Task: estimate the GGA-PBEsol result for bismuth replacing tin (Bi_Sn) in AgCuNiSn [F-43m] (1 in 8).
Answer: energy of substitution 0.96 eV

Q: What does GGA-PBE give for tantalum replacing molybdenum (Ta_Mo) in ordered W0.5Mo0.5O3 [Amm2] (1 in 4)?
A: The energy of substitution is -1.12 eV.

Task: estimate the GGA-PBE result for vanadium replacing titanium (site 7 of 7) in ordered Hf0.125Ti0.875Si [Pm] (1 in 14).
Answer: energy of substitution 0.82 eV

Q: What does r²SCAN give for phosphorus replacing silicon (P_Si) (site 5 of 5) in CSi5 [P-6m2] (1 in 30)?
A: The energy of substitution is -0.31 eV.

Q: What does GGA-PBEsol give for magnesium replacing gold (Mg_Au) (next to 4 Bi and 8 Pd) in Pd6Au3In2Bi [Fmmm] (1 in 6)?
A: The energy of substitution is -1.00 eV.

Q: What does GGA-PBEsol give for copper replacing nickel (Cu_Ni) in CoNiSi4 [P4/mmm] (1 in 4)?
A: The energy of substitution is 1.67 eV.

Q: What does r²SCAN give for I substituting for Se (next to 3 Pt) in TaPtSe4 [P-3m1] (1 in 16) (remark: doubtful: it includes the strain energy of another functional's geometry)?
A: The energy of substitution is 1.02 eV.

Q: What does SevenNet-l3i5+D3(BJ) (machine-learned potential) give for phosphorus replacing selenium (P_Se) in HfZrS3Se [P3m1] (1 in 4)?
A: The energy of substitution is 1.71 eV.

Q: What does GGA-PBEsol give for indium replacing germanium (In_Ge) in ordered Ge0.5Si0.5O2 [Cmmm] (1 in 4)?
A: The energy of substitution is 3.36 eV.

Q: What does GGA-PBEsol give for Ga substituting for Si (next to 6 Co, 1 Rh and 6 Si) in RhCo3Si4 [R3] (1 in 16) (remark: doubtful: it includes the strain energy of another functional's geometry)?
A: The energy of substitution is 0.63 eV.

Task: estimate the GGA-PBEsol result for Zn substituting for In in AlIn [R-3m] (1 in 16) (remark: doubtful: it includes the strain energy of another functional's geometry).
Answer: energy of substitution -0.08 eV

Q: What does r²SCAN give for lead replacing scandium (Pb_Sc) in Sc2InN3 [Immm] (1 in 10) (remark: doubtful: it includes the strain energy of another functional's geometry)?
A: The energy of substitution is 7.49 eV.

Q: What does r²SCAN give for aluminum replacing silicon (Al_Si) in MoSiC2 [P6_3mc] (1 in 8)?
A: The energy of substitution is 0.10 eV.

Q: What does GGA-PBE give for gallium replacing silicon (Ga_Si) (site 1 of 2) in NbTi3Si2Ge2 [Pm] (1 in 8)?
A: The energy of substitution is 0.34 eV.

Task: estimate the LDA result for Te substituting for As in B3As2Sb [Imm2] (1 in 10) (remark: doubtful).
Answer: energy of substitution 2.22 eV

Q: What does MS2 give for magnesium replacing aluminum (Mg_Al) in Al4Sb2AsP [P-42m] (1 in 16) (remark: doubtful: it includes the strain energy of another functional's geometry)?
A: The energy of substitution is 0.53 eV.

Q: What does GGA-PBEsol give for an indium substitutional (In_Au) in 2H-Au (1 in 36)?
A: The energy of substitution is -0.97 eV.

Task: estimate the r2SCAN+SOC result for P substituting for Ge (next to 1 Si and 3 Sn) in Sn2SiGe3 [P3m1] (1 in 12) (remark: doubtful: it includes the strain energy of another functional's geometry).
Answer: energy of substitution 0.20 eV

Task: estimate the GGA-PBE result for Al substituting for In (next to 10 Au and 2 Ni) in Ni5Au7AgIn3 [Amm2] (1 in 6) (remark: doubtful: it includes the strain energy of another functional's geometry).
Answer: energy of substitution -0.74 eV

Task: estimate the r²SCAN result for ruthenium replacing iron (Ru_Fe) in FeCo3B2 [Fmm2] (1 in 6) (remark: doubtful: it includes the strain energy of another functional's geometry).
Answer: energy of substitution 0.69 eV

Q: What does r²SCAN give for fluorine replacing oxygen (F_O) (4-fold site) in hexagonal La2O3 [P-3m1] (1 in 18) (remark: doubtful: it includes the strain energy of another functional's geometry)?
A: The energy of substitution is 1.00 eV.

Q: What does optB86b-vdW give for Pb substituting for Sb (6-fold site) in CaSb2 [P21/m] (1 in 16) (remark: doubtful: it includes the strain energy of another functional's geometry)?
A: The energy of substitution is 0.37 eV.

Q: What does GGA-PBEsol give for germanium replacing aluminum (Ge_Al) in Au4Al [R-3m] (1 in 7)?
A: The energy of substitution is 0.98 eV.

Task: estimate the SevenNet-l3i5 (machine-learned potential) result for a bismuth substitutional (Bi_Sb) in rhombohedral Sb (1 in 32).
Answer: energy of substitution -0.01 eV

Q: What does r²SCAN give for iodine replacing chlorine (I_Cl) in chlorargyrite (AgCl) (1 in 16) (remark: doubtful: it includes the strain energy of another functional's geometry)?
A: The energy of substitution is 0.54 eV.

Task: estimate the SevenNet-0 (machine-learned potential) result for selenium replacing arsenic (Se_As) in FeAsS [P2_1/c] (1 in 12).
Answer: energy of substitution 0.23 eV

Task: estimate the GGA-PBE result for germanium replacing gallium (Ge_Ga) in InGaAlBSb4 [Cm] (1 in 4).
Answer: energy of substitution 0.68 eV

Q: What does GGA-PBEsol give for Sn substituting for Sb in InAlPSb [R3m] (1 in 7)?
A: The energy of substitution is 0.48 eV.

Task: estimate the r2SCAN+D3(BJ) result for zinc replacing gallium (Zn_Ga) in CuPt-ordered Ga0.5Al0.5As (1 in 7) (remark: doubtful: it includes the strain energy of another functional's geometry).
Answer: energy of substitution 1.02 eV

Task: estimate the MACE-MPA-0 (machine-learned potential) result for Hg substituting for Al in chalcopyrite AgAlSe2 [I-42d] (1 in 8).
Answer: energy of substitution 1.93 eV

Q: What does revTPSS give for selenium replacing sulfur (Se_S) (site 3 of 3) in ordered MoS0.75Te1.25 [Cm] (1 in 6) (remark: doubtful: it includes the strain energy of another functional's geometry)?
A: The energy of substitution is 0.23 eV.

Q: What does PET-MAD-S 1.6+D3(BJ) (machine-learned potential) give for chlorine replacing sulfur (Cl_S) (site 3 of 5) in Zn6S5Se [P3m1] (1 in 20)?
A: The energy of substitution is 0.58 eV.